DFT results

We ran MACE-MPA-0 (machine-learned potential) on Y4Te3Se3S [C2, No. 5] and found that its volume per atom is 29.8 Å3/atom. We ran r2SCAN on Li2CdSiSe2STe [Cm] (+1.6% biaxial strain in the (001) plane) and found that its distance from Te to its farthest first-shell neighbor is 2.849 Å and its lattice strain Δd/d0 of the (001) planes is -1.991 %.